DFT results

Within MACE-MPA-0 (machine-learned potential), Ba4Ge3O10 (I4/mmm) is found to have a formation enthalpy of -2.30 eV/atom. MAX-phase V2GaC ([11-20] axis strained uniaxially by +3.6%) was studied in DFT-PBEsol (remark: without LO-TO splitting), where its highest optical phonon frequency at Γ equals 729 cm⁻¹. Zn7Se5Te2 (R3m) was studied in PET-OMat-S+D3(BJ) (machine-learned potential), where its isotropic shear modulus μ (Hill approximation) equals 24.98 GPa, its VRH Young's modulus equals 65.39 GPa, its elastic constant C11 equals 97.26 GPa, its elastic constant C12 equals 39.70 GPa, its elastic constant C13 equals 33.55 GPa and its elastic constant C33 equals 105.2 GPa. Within TM, RhNi2AgAl4 (P4/mmm) is found to have an average volume per atom of 13.1 Å^3/atom. chalcopyrite NaPN2 (I-42d) was studied in DFT-r2SCAN, where its static εr equals 9.3. Within DFT (LDA), Y2Ru2Zn (Immm) is found to have an average volume per atom of 18.8 Å^3/atom. Within SG4, Nb8Pd (I4/mmm) is found to have an average volume per atom of 17.2 Å^3/atom. Within rigid-ion Morse (force field), Ca4SrO5 (I4/m) is found to have an elastic constant C44 of 40.98 GPa, a VRH Poisson's ratio of 0.268, a longitudinal sound speed in the polycrystalline material of 6.998 km/s, a shear sound speed (polycrystalline) of 3.940 km/s and a Debye temperature from elastic wave velocities of 538.2 K. FeNi3Al4 (P4/mmm) (-1.2% (100) biaxial strain) was studied in EAM (force field), where its average volume per atom equals 13.4 Å^3/atom. Within DFT-PBEsol, Hg3CdSe2Te2 (Pmm2) (on the lattice of Hg3ZnSe2Te2) is found to have a ⟨dNN⟩ of 2.651 angstrom and an average distance from the Cd site to its 4 nearest neighbors of 2.676 angstrom. Ta2Se (P4/nmm) was studied in r2SCAN+rVV10, where its formation enthalpy equals -0.53 eV/atom. Within DFT-PBEsol, RbNaCdTe2 (I-4m2) (remark: doubtful) is found to have a static εr of 13.7.